{"compound": "Si(110), with one H on each top Si atom", "system": "etch step (*Si)(*SiH)2SiI + HI(g) → (*SiH)2SiI2 + *SiH (HI breaking the Si-Si back bond), 1.25 nm² cell", "method": "HSE06-D3(BJ)//r2SCAN+rVV10", "remark": "not checked against measurements", "E_ads of the reactant (negative if bound) [eV]": -0.27, "energy change on forming the product from the separated reactants [eV]": -0.34}
{"compound": "Si3N4 (amorphous, surface NH2: 4.3 nm⁻², surface NH: 4.3 nm⁻²)", "system": "etch step (*N)3SiF + HF(g) → (*N)2SiF2 + *NH (HF breaking the Si-N back bond, with a neighbouring group of the surface as the proton's relay), reacting Si: initial d(Si-F) = 1.61 Å, d(Si-N) = 1.74, 1.74, 1.75 Å, 1.74 Å bond broken, 1.16 nm² supercell", "method": "RPBE//r2SCAN+rVV10", "remark": "not checked against measurements; a proton is already shared or passed in the adsorbed state; one patch of a glass that a learned potential made; one site of one small amorphous model; the surface is metastable, as it has a lower form", "E_ads of the reactant (negative if bound) [eV]": -0.48}
{"compound": "low-cristobalite SiO2(101) with 4.9 single silanol groups per square nanometre", "system": "reaction O-WF5* + N2H4 → O-WF4(NHNH2)* + HF (co-reactant's ligand exchange; following O-H* + WF6 → O-WF5* + HF; the grafted W is bonded to one O of the surface), in-plane supercell area 1.63 nm²", "method": "HSE06-D3(BJ)//r2SCAN+rVV10", "remark": "not checked against measurements", "reactant adsorption energy (negative if bound) [eV]": -0.94, "E_rxn (separated products vs. separated reactants) [eV]": 0.37, "reaction energy at the most stable site found, from separated reactants to separated products [eV]": -0.33, "product-complex energy relative to the separated reactants (products adsorbed, not yet desorbed) [eV]": 0.03, "energy needed to release the adsorbed product into the gas phase [eV]": 0.34}
{"compound": "H/Ge(111)", "system": "reaction GaCH3(g) + H* → GaH(CH3)* (insertion in a surface bond) at a surface Ge atom, in-plane supercell area 1.25 nm²", "method": "HSE06-D3(BJ)//r2SCAN+rVV10", "remark": "not checked against measurements", "reactant adsorption energy (negative if bound) [eV]": -0.49, "E(product) − E(separated reactants) [eV]": -1.55}
{"compound": "hydroxylated wurtzite ZnO(0001), with 5.6 bridging OH per nm²", "system": "reaction O-H* + InCl3 → O-InCl2* + HCl (first ligand exchange), 1.08 nm² cell", "method": "rev-vdW-DF2//r2SCAN+rVV10", "remark": "not checked against measurements; includes a rearrangement of the surface; the polar slab has an unscreened field", "E_ads before reaction (negative = bound) [eV]": -2.63}
{"compound": "otherwise clean (001) surface of GaAs in the β2(2×4) structure", "system": "reaction AsH3(g) + Cl* → AsH2* + HCl(g) (exchange with a surface group; the molecule's H atom bonds to the surface group's Cl atom, and the rest of the molecule stays on the surface) at a surface Ga atom at the trench's edge, next to an H-covered As atom, in-plane cell area 2.55 nm²", "method": "RPBE//r2SCAN+rVV10", "remark": "not checked against measurements", "reactant adsorption energy (negative if bound) [eV]": -0.07, "E_rxn (separated products vs. separated reactants) [eV]": 0.53, "product-complex energy relative to the separated reactants (products adsorbed, not yet desorbed) [eV]": 0.66, "energy needed to release the adsorbed product into the gas phase [eV]": -0.13}
{"compound": "hydroxylated α-Al2O3(0001), with 15.3 bridging OH per nm²", "system": "reaction O-Al(OiPr)2* + H2O → O-Al(OH)(OiPr)* + iPrOH (co-reactant's ligand exchange; following O-H* + Al(OiPr)3 → O-Al(OiPr)2* + iPrOH; the grafted Al is bonded to one O and two OH of the surface), 1.37 nm² cell", "method": "HSE06-D3(BJ)//r2SCAN+rVV10", "remark": "not checked against measurements", "reactant adsorption energy (negative if bound) [eV]": -0.62, "E_rxn (separated products vs. separated reactants) [eV]": 0.17, "reaction energy at the most stable site found, from separated reactants to separated products [eV]": 0.09, "product-complex energy relative to the separated reactants (products adsorbed, not yet desorbed) [eV]": -0.29, "energy needed to release the adsorbed product into the gas phase [eV]": 0.46}
{"compound": "H/Si0.5Ge0.5(100)-(2×1) with 1 H on every dimer atom", "system": "reaction Si-H* + Sn(NMe2)4 → Si-Sn(NMe2)3* + HNMe2 (ligand exchange on a hydrogen-ended surface), in-plane supercell area 1.22 nm²", "method": "r2SCAN+rVV10", "remark": "not checked against measurements; one random arrangement of the alloy", "reactant adsorption energy (negative if bound) [eV]": -0.67, "E_rxn (separated products vs. separated reactants) [eV]": -0.84, "reaction energy at the most stable site found, from separated reactants to separated products [eV]": -1.16, "product-complex energy relative to the separated reactants (products adsorbed, not yet desorbed) [eV]": -0.79}
{"compound": "chlorine-covered germanium (001) 2×1 surface", "system": "reaction GeCl2(g) + Cl* → GeCl3* (insertion in a surface bond) at a surface Sn atom next to Ge, in-plane supercell area 2.56 nm²", "method": "ωB97M-V//r2SCAN+rVV10", "remark": "not checked against measurements", "reactant adsorption energy (negative if bound) [eV]": -0.43, "E(product) − E(separated reactants) [eV]": -0.71}
{"compound": "HfF4(100)", "system": "ligand transfer F* + SnCl4 → Cl* + SnFCl3, which hands Cl to a top Hf atom (originally bonded to 6 F), 1.52 nm² cell", "method": "rev-vdW-DF2//r2SCAN+rVV10", "remark": "not checked against measurements", "reactant adsorption energy before reaction (negative means binding) [eV]": -0.49, "reaction energy at infinite separation of both reactants and products [eV]": 0.58, "final-state energy before desorption, relative to the separated reactants [eV]": -0.07, "energy of the desorbed gaseous product relative to its adsorbed state [eV]": 0.66}
{"compound": "hydroxylated HfO2(-111) of the monoclinic phase, with 2.3 terminal and 2.3 bridging OH groups per nm²", "system": "reaction O-H* + BH3 → O-BH2* + H2 (first ligand exchange), A_cell = 1.31 nm²", "method": "HSE06-D3(BJ)//r2SCAN+rVV10", "remark": "not checked against measurements", "E_ads before reaction (negative = bound) [eV]": -2.11}
{"compound": "adsorbate-free GaP(001)-2×4 with mixed dimers", "system": "reaction H2O(g) → OH* + H* (dissociative adsorption; OH goes to the Ga atom and H to the P atom) at the two atoms of one dimer (bare Ga and bare P), A_cell = 2.36 nm²", "method": "r2SCAN+rVV10", "remark": "not checked against measurements", "E_ads before reaction (negative = bound) [eV]": -0.61, "E(product) − E(separated reactants) [eV]": -0.82}
{"compound": "GaN(0001), with three Cl for every four top Ga atoms", "system": "ligand transfer Cl* + HCOOH → HCOO* + HCl, which hands HCOO to a top Ga atom (originally bonded to 3 N and 2 Cl), 1.05 nm² cell", "method": "ωB97M-V//r2SCAN+rVV10", "remark": "not checked against measurements; the polar slab has an unscreened field", "reactant adsorption energy before reaction (negative means binding) [eV]": -0.87, "overall reaction energy for the lowest-energy surface structure found, separated reactants to separated products [eV]": -0.71}